Relaxed structures from a DFT study of an ordered monolayer of the thiol C4H10S (R-SH → RS* + H*, R = butyl, H* on a surface anion) on bare rutile TiO2(110)

They can include metastable forms, forms that only their symmetry keeps from distorting, and reference structures, such as a clean host or a free molecule. Many lattices were held, and may come from another functional. Learned potentials proposed many of the starting structures, and made any amorphous part.

A slab (8 C, 26 H, 39 O, 2 S and 18 Ti atoms), relaxed in rev-vdW-DF2 with the first 27 atoms held:
93
Lattice="-8.5913 1.7433 0 1.4492 -6.9734 0 0 0 36" pbc="T T F"
H -6.449 -4.726 1
H -4.068 -2.983 1
H -1.687 -1.239 1
H -3.322 -5.462 1.433
H -0.941 -3.719 1.433
O -4.658 -3.648 1.391
O -2.277 -1.905 1.391
H -7.152 -0.232 1.433
O -8.488 1.582 1.391
O -0.466 -4.358 2.001
O -6.676 -0.872 2.001
O -4.296 0.872 2.001
O -5.202 -5.382 3.27
Ti -1.656 -5.23 3.27
O -2.821 -3.639 3.27
Ti -4.761 -3.487 3.27
Ti 0.725 -3.487 3.27
O -6.701 -3.335 3.27
O -0.441 -1.895 3.27
Ti -2.381 -1.743 3.27
O -4.321 -1.591 3.27
Ti -5.486 0 3.27
Ti 0 0 3.27
O -1.94 0.152 3.27
O -0.466 -4.358 4.538
O -6.676 -0.872 4.538
O -4.296 0.872 4.538
O -4.72 -3.484 5.32
O -2.38 -1.774 5.313
O -8.564 1.734 5.297
Ti -1.184 -0.904 6.421
O -0.887 -6.27 6.544
Ti -5.888 -4.328 6.514
Ti -0.449 -4.376 6.618
O -2.39 -4.213 6.586
O -7.101 -2.784 6.552
Ti -3.58 -2.643 6.648
O -0.018 -2.47 6.564
O -4.711 -1.034 6.57
Ti -4.276 0.857 6.613
O -6.221 1.02 6.562
Ti -6.663 -0.874 6.682
O -8.583 1.73 7.822
O -4.758 -3.504 7.883
O -2.352 -1.731 7.894
O -0.443 -4.374 8.555
O -6.656 -0.874 8.559
O -4.271 0.847 8.56
Ti -8.572 1.733 9.601
Ti -2.359 -1.748 9.768
Ti 0.671 -3.539 9.911
O -6.703 -3.38 9.903
O -0.396 -1.879 9.93
Ti -5.413 0.052 9.908
O -5.229 -5.408 9.961
Ti -1.634 -5.242 10.02
O -2.8 -3.616 9.951
Ti -4.754 -3.498 9.988
O -4.271 -1.606 9.985
O -1.874 0.133 9.986
O -2.849 -6.1 11.107
O -0.44 -4.35 11.12
O -6.618 -0.945 11.197
H -6.161 -1.618 11.78
H -7.175 -4.335 12.393
S -4.933 -3.457 12.367
H -7.39 1.326 12.446
S -1.953 -1.728 12.513
H -2.39 -3 12.695
H -4.149 -0.748 12.775
C -6.219 -4.659 12.851
H -0.918 -5.915 13.238
C -3.297 -0.893 13.451
H -3.268 -5.503 13.745
C -2.847 0.445 14.022
H -3.595 -1.587 14.251
C -6.357 -4.719 14.373
H 0.897 -4.77 14.536
C -2.6 -5.764 14.585
H 0.039 -0.271 14.609
H -1.58 -3.836 14.721
H -5.402 -5.063 14.81
H -5.996 -2.633 14.804
H -2.098 0.278 14.814
C -6.769 -3.394 15.016
C -2.2 -4.5 15.347
H -4.628 0.543 15.254
H -3.087 -3.929 15.668
H -1.614 -4.745 16.248
C -6.97 -3.515 16.526
H 0.84 -5.998 16.767
H -6.042 -3.843 17.023
H -7.27 -2.554 16.972
